DFT results

We ran r2SCAN+rVV10 on a free-standing (011) slab of polar orthorhombic (Pca21) HfO2 with 8 cation layers (polar axis c, at -3% biaxial strain, with 1 × (OH⁻ added on the positive face and H⁺ added on the negative face) per 35 Å² cell) (remark: not checked against measurements; it may have no barrier to the lower form; only metastable) and found that its effective coordination number in cation layer 1, counted from the positively polarized surface is 5.5, its effective coordination number in cation layer 2, counted from the positively polarized surface is 6.5, its effective coordination number in cation layer 3, counted from the positively polarized surface is 6.8, its effective coordination number in cation layer 4, counted from the positively polarized surface is 6.7, its effective coordination number in cation layer 5, counted from the positively polarized surface is 6.8 and its effective coordination number in cation layer 6, counted from the positively polarized surface is 6.8.